With DFT-HSE06, we obtain for interstitial H in α-Ga2O3 (R-3c) (charge +1) a distance from H to Ga (the 2nd nearest Ga) of 2.20 Å, a stretching force constant between H and Ga (the 2nd nearest Ga) of 3.2 eV/Å², a distance from H to O (the 3rd nearest O) of 2.26 Å, a stretching force constant between H and O (the 3rd nearest O) of -0.5 eV/Å², a distance from H to Ga (the 3rd nearest Ga) of 2.37 Å and a stretching force constant between H and Ga (the 3rd nearest Ga) of 2.0 eV/Å².
Calculations on H on As's site in zinc-blende GaAs (F-43m) (neutral, H relaxed off the site, like an interstitial beside a vacancy) with DFT-r2SCAN yield a distance from H to Ga (the nearest Ga among the neighbors of H and of its starting site) of 1.58 Å, a distance from H to Ga (the 2nd to 3rd nearest Ga among the neighbors of H and of its starting site) of 2.80 Å, a distance from H to Ga (the 4th nearest Ga among the neighbors of H and of its starting site) of 2.94 Å and a distance from H to As (the 2 nearest As among the neighbors of H and of its starting site) of 3.24 Å.